[PBE+U] NaNiSiO4 in P2_12_12_1: a = 7.226 Å, b = 7.340 Å, unit cell dimension c = 7.519 Å
[MACE-MPA-0 (machine-learned potential)] CdMg2Sb2 in P-3m1: heat of formation = -0.20 eV per atom